First-principles data

When CrO(PO4) in P-1 is calculated with r²SCAN+U, the shortest P–O bond length is 1.52 Å and the shortest Cr–O bond length is 1.54 Å.